First-principles data

Compound & Symmetry & Functional & Result \\
\hline
La2Rh3Ga5 & Ibam & r2SCAN & resistivity times mean free path along worst axis 37.6 ×10⁻¹⁶ Ω m² \\
Pd₃Ag₂Au₆ & C2/m, monoclinic & r2SCAN & states at the Fermi level 0.24 per eV per atom \\
TmPtGa & Pnma, orthorhombic & r2SCAN & wavelength (dip in reflectance) 440 nm; reflectance (dip in reflectance) 40 % \\
PtCu₁₄Au & Amm2, orthorhombic & r2SCAN & states at the Fermi level per eV per atom of its element (Pt 5d) 0.27; states at the Fermi level per eV per atom of its element (Cu 3d) 0.10; states at the Fermi level per eV per atom of its element (Au 5d) 0.097 \\
Ag₂CuMgF₆ & P2₁/c, monoclinic & r2SCAN & hole mass (along b) 11 m_e; hole mass (along a) 16 m_e \\
La₄PtTe₂S & P2/m, monoclinic & r2SCAN+rVV10 & bulk modulus 65 GPa \\
CaRhZnSi₂ & I-4m2, tetragonal & r2SCAN & permittivity at 633 nm (ε1) -2.0; permittivity at 633 nm (ε2) 7.9 \\
PdTiSe2 & P21/c & r2SCAN+rVV10 & states at the Fermi level per eV per atom of its element (Pd 4d) 0.026; states at the Fermi level per eV per atom of its element (Ti 3d) 0.11; states at the Fermi level per eV per atom of its element (Se 4p) 0.015 \\
Y2Mo4Al3C3 & C2/c & r2SCAN & resistivity times mean free path along worst axis 33.4 ×10⁻¹⁶ Ω m² \\
La₄RhPS₂ & P2/m, monoclinic & r2SCAN+rVV10 & mean interband ε2 from 800 to 2500 nm 12 \\
ZnCr5S8 & I-4m2 & r2SCAN & magnetisation 0.74 T \\
CaMg₂Zn₂Sn₂ & R-3m, rhombohedral & r2SCAN & nearest neighbours (Zn–Zn) 2.61 Å; nearest neighbours (Mg–Zn) 2.74 Å; nearest neighbours (Zn–Sn) 2.85 Å; nearest neighbours (Ca–Sn) 3.30 Å \\